Calculated properties

Ca5Ge2HI (space group I4/mcm, no. 140) by r2SCAN meta-GGA -> volume 27.3 Å3/atom
Ca7BeV4O12 (space group P3m1, no. 156) by HSE06 hybrid DFT -> maximum on-site magnetic moment 2.19 μB, net magnetization 0.00 T, energy of the lowest non-ferromagnetic order relative to the ferromagnetic state -118 meV per magnetic atom
CaGd3Tb4N8 (space group R-3m, no. 166), neutral vacant nitrogen site, N-rich conditions by r2SCAN meta-GGA -> E_form 0.41 eV
RbGaC9Te2(010) slab (space group Pmna, no. 53) by r²SCAN+rVV10 -> surface formation energy 0.11 J m⁻²
Tb19As7Se18 (space group Cm) by HSE06 hybrid DFT (remark: 4f levels left out) -> computed minimum vertical gap between the valence and conduction bands 1.19 eV, computed SOC-corrected band gap 0.66 eV
K6CdAs2Se (space group R-3m), neutral Se vacancy by r²SCAN+rVV10 -> vacancy-induced Δμ_tot 0.00 μB
CaIn2O4(100) slab (space group P4_122, no. 91) by r2SCAN meta-GGA -> surface formation energy 1.22 J m⁻²
BeAl2SiN4 (space group Pc, no. 7) by HSE06 hybrid DFT -> computed minimum vertical gap between the valence and conduction bands 6.53 eV
Cu2Mo4O13 (space group P-1, no. 2) by r2SCAN meta-GGA -> volume 13.7 Å3/atom
InSn4Sb(0001) slab (space group R3m, no. 160) by r2SCAN meta-GGA -> surface formation energy 0.23 J m⁻²
inverse spinel MgFe2O4(110) slab (space group Imma, no. 74) by r2SCAN meta-GGA -> surface formation energy 1.37 J m⁻²
CaCu2O4 (space group Ibam, no. 72) by r2SCAN meta-GGA -> ΔH_f -1.44 eV atom⁻¹
RbHf12B16Bi7 (space group P3m1, no. 156) by r²SCAN+rVV10 (remark: the magnetic order is undecided) -> maximum on-site magnetic moment 0.08 μB, net magnetization 0.02 T, magnitude of the spin polarisation P at the Fermi energy 2 %
Sr2AlO3I (space group P4/nmm, no. 129) by HSE06 hybrid DFT -> computed VBM–CBM gap 3.94 eV
defect chalcopyrite HgGa2S4(100) slab by r2SCAN meta-GGA -> ionization energy 6.59 eV
PbSn7Te8 (space group Fm-3m, no. 225) by r²SCAN+rVV10 -> total magnetic moment per atom 0.00 μB/atom
Y2Mn2B7C(010) slab (space group Pmc2_1, no. 26) by r2SCAN meta-GGA -> surface formation energy 1.99 J m⁻²
HfZrNi6 (space group P-6m2, no. 187) by r2SCAN meta-GGA -> computed VBM–CBM gap 0.00 eV
Mg6Cd6PbSn11P24 (space group C2, no. 5) by HSEsol -> ΔH_f -0.24 eV atom⁻¹
ScTi2B6(11-23) slab (space group R-3m, no. 166) by r2SCAN meta-GGA -> surface formation energy 3.02 J m⁻²
Na17CaMg18RhBi17 (space group Cm, no. 8) by r²SCAN+rVV10 (remark: the magnetic order is undecided) -> total magnetic moment per atom 0.02 μB/atom
InGaF4(010) slab (space group Pnma, no. 62) by r2SCAN meta-GGA (remark: may be polar) -> surface formation energy 0.71 J m⁻²
Sn9Te10 (space group P4/mmm, no. 123) by r²SCAN+rVV10 -> volume 32.1 Å3/atom
ZnMoN2 (space group P6_3/mmc, no. 194) by HSE06 hybrid DFT -> computed VBM–CBM gap 1.26 eV